Simulation summary

According to r2SCAN+rVV10, SnGe3O6 (R3, #146) has a volume per atom of 14.2 A^3/atom.
According to r2SCAN, a neutral vacant Ga site (site 1 of 5) in InGa5P4As2 (Pm, #6) (24-atom cell, from the pure elements) (remark: doubtful) has a formation energy E_f of 4.15 eV.
At the r2SCAN level, a Ge-on-Te substitution in 1T-PtTe2 (1 in 18) shows an a-axis lattice constant of 4.041 Å, a c-axis lattice parameter of 5.422 Å, a doped-site bond distance d_avg, averaged over the 3 nearest neighbours of 2.571 Å and a ΔV/V (per-atom volumes) of -2.252 %.
According to r2SCAN, a (010) surface slab of InAuZrTe3 (about 8 Å thick (on the ordered crystal's own axes)) has a work function of 3.98 eV.
At the WC level, a La-on-Ba substitution in BaZn2GeSi (I4mm, #107) (1 in 5) shows an electronic DOS in a window of about ±0.4 eV centered on the Fermi energy of 0.262 states/eV per atom.
At the GW (G₀W₀@PBEsol) level, a (010)-oriented surface of YMoN3 (Pmc21, #26) (11.8 Å film) shows a computed VBM–CBM gap of 2.28 eV.
According to r2SCAN+D4, Al3GaP2As2 (P-1, #2) has a ΔHf of -0.34 eV/atom.
At the r2SCAN+D4 level, an I-on-Te substitution (site 4 of 7) in Cd2Hg4ZnTe7 (Cm, #8) (1 in 21) (remark: doubtful) shows a ΔE_sub of 0.41 eV.
According to LDA, a S-on-Se substitution (site 3 of 5) in Hf2Zr3Se10 (P-1, #2) (1 in 20) (remark: doubtful: it includes the strain energy of another functional's geometry) has a ΔE_sub of -0.63 eV.
Measurements on MgSnO3 (phase not stated) find an optical gap of 3.38 eV (film, direct allowed, spray-deposited from 1:1 Mg:Sn solution, annealed at 500 C, Tauc plot). According to HSE06, ilmenite-type MgSnO3 (R-3) has a computed VBM–CBM gap of 4.57 eV.
At the r2SCAN level, a N-on-O substitution in Sr3AlO (Pm-3m, #221) (1 in 8) shows an a-axis lattice constant of 5.187 Å, a doped-site bond distance d_avg, averaged over the 6 nearest neighbours of 2.558 Å and a ΔV/V (per-atom volumes) of 0.668 %.
At the LDA level, a (110)-oriented surface of Ti8N3O2 (C2/m, #12) (15.1 Å film) shows an electronic DOS in a window of about ±0.2 eV centered on the Fermi energy of 0.763 states/eV per atom.